Q: What does r²SCAN give for Ta7SrO9 in P4/mmm, tetragonal?
A: The elastic modulus C33 is 408.5 GPa, the elastic modulus C44 is 106.4 GPa, the polycrystalline Poisson's ratio ν (Hill average) is 0.249, the polycrystalline longitudinal elastic wave velocity v_l is 6.063 km/s, the aggregate shear-wave velocity V_S is 3.503 km/s and the Θ_D (elastic) is 497.2 K.

Q: What does GGA-PBEsol give for Zn2SSe in I-42d, tetragonal?
A: The elastic modulus C33 is 97.57 GPa, the elastic modulus C44 is 43.80 GPa, the polycrystalline Poisson's ratio ν (Hill average) is 0.308, the polycrystalline longitudinal elastic wave velocity v_l is 4.847 km/s, the aggregate shear-wave velocity V_S is 2.552 km/s and the Θ_D (elastic) is 309.1 K.

Task: estimate the r²SCAN result for NiCa4Se6 in R-3c, rhombohedral.
Answer: elastic modulus C33 69.64 GPa, elastic modulus C44 11.36 GPa and polycrystalline longitudinal elastic wave velocity v_l 3.545 km/s

Task: estimate the GGA-PBEsol result for GaNi5P in P4/mmm, tetragonal.
Answer: elastic modulus C33 324.2 GPa, elastic modulus C44 111.3 GPa, polycrystalline Poisson's ratio ν (Hill average) 0.296, polycrystalline longitudinal elastic wave velocity v_l 6.418 km/s, aggregate shear-wave velocity V_S 3.452 km/s and Θ_D (elastic) 513.4 K

Task: estimate the GGA-PBEsol result for KScTe4 in P4/nbm.
Answer: elastic modulus C33 38.33 GPa, elastic modulus C44 11.93 GPa, polycrystalline Poisson's ratio ν (Hill average) 0.262, polycrystalline longitudinal elastic wave velocity v_l 3.280 km/s, aggregate shear-wave velocity V_S 1.864 km/s and Θ_D (elastic) 196.3 K

Q: What does GGA-PBEsol give for Ag2Pd5Sb in I4/mmm, tetragonal?
A: The elastic modulus C33 is 195.7 GPa, the elastic modulus C44 is 75.21 GPa, the polycrystalline Poisson's ratio ν (Hill average) is 0.370, the polycrystalline longitudinal elastic wave velocity v_l is 4.454 km/s, the aggregate shear-wave velocity V_S is 2.022 km/s and the Θ_D (elastic) is 271.3 K.

Q: What does r²SCAN give for Ca2BiI in P4/mmm?
A: The elastic modulus C33 is 99.78 GPa, the elastic modulus C44 is 15.11 GPa, the polycrystalline Poisson's ratio ν (Hill average) is 0.237, the polycrystalline longitudinal elastic wave velocity v_l is 3.438 km/s, the aggregate shear-wave velocity V_S is 2.017 km/s and the Θ_D (elastic) is 204.7 K.

Task: estimate the GGA-PBEsol result for Mg2Cd3S3Te2 in I-4m2, tetragonal.
Answer: elastic modulus C33 56.24 GPa, elastic modulus C44 20.20 GPa, polycrystalline Poisson's ratio ν (Hill average) 0.364, polycrystalline longitudinal elastic wave velocity v_l 3.965 km/s, aggregate shear-wave velocity V_S 1.833 km/s and Θ_D (elastic) 203.4 K

Task: estimate the GGA-PBEsol result for Sn2InAg3 in P6/mmm, hexagonal.
Answer: elastic modulus C33 93.14 GPa, elastic modulus C44 11.10 GPa, polycrystalline Poisson's ratio ν (Hill average) 0.386, polycrystalline longitudinal elastic wave velocity v_l 3.373 km/s, aggregate shear-wave velocity V_S 1.456 km/s and Θ_D (elastic) 172.1 K

Q: What does N12 give for Hf2AlC MAX phase in P63/mmc?
A: The elastic modulus C33 is 265.5 GPa, the elastic modulus C44 is 103.5 GPa, the polycrystalline Poisson's ratio ν (Hill average) is 0.209, the polycrystalline longitudinal elastic wave velocity v_l is 5.426 km/s, the aggregate shear-wave velocity V_S is 3.292 km/s and the Θ_D (elastic) is 429.0 K.

Task: estimate the LDA+U result for RbNiO6I in P312.
Answer: elastic modulus C33 73.41 GPa, elastic modulus C44 19.61 GPa, polycrystalline Poisson's ratio ν (Hill average) 0.311, polycrystalline longitudinal elastic wave velocity v_l 4.832 km/s, aggregate shear-wave velocity V_S 2.532 km/s and Θ_D (elastic) 344.3 K

Task: estimate the GGA-PBEsol result for Nb10Ge7 in P-31m, trigonal.
Answer: elastic modulus C33 337.8 GPa, elastic modulus C44 85.16 GPa, polycrystalline Poisson's ratio ν (Hill average) 0.276, polycrystalline longitudinal elastic wave velocity v_l 6.150 km/s, aggregate shear-wave velocity V_S 3.422 km/s and Θ_D (elastic) 446.6 K